DFT results

Within r²SCAN, C_Si in alpha-quartz SiO₂ (in its lowest form at each charge) (remark: not checked against measurements) is found to have a minimum principal component of the elastic dipole tensor for q = 0 (positive = expansive) of -9.3 eV, an intermediate principal elastic dipole component, charge 0 (sign convention: positive = expansive) of -7.4 eV and a largest eigenvalue of the defect force-dipole tensor at charge 0 (positive when the defect expands the lattice) of -3.5 eV.
Within HSE06 on r²SCAN geometries, an O atom (bonded to 2 In and 2 Zn at 1.94 to 2.17 Å) in amorphous InGaZnO4 (defect-free, quenched sample 1) (remark: such values missed their lab check; a learned potential made the glass) is found to have a ¹⁷O QCC (C_Q) of 1.92 MHz.